Computed values

- α-cristobalite SiO2(101) with 4.9 F per nm², etch step (*O)3SiF + CF3(g) → (*O)2SiF(CF3) + *O• (CF3• breaking the Si-O back bond, from the Si side), 1.63 nm² cell: transition-state theory on RPBE//r2SCAN+rVV10 (remark: r2SCAN+rVV10 missed its lab check on barriers; a lower path may exist; semilocal DFT tends to lower or remove radicals' barriers) log10 reaction rate (s⁻¹ per free site, from gas, 1 Torr, 25 °C) -42.8, log10 reaction rate (s⁻¹ per free site, from gas, 1 Torr, 250 °C) -23.6, log10 reaction rate (s⁻¹ per free site, from gas, 1 Torr, 600 °C) -13.2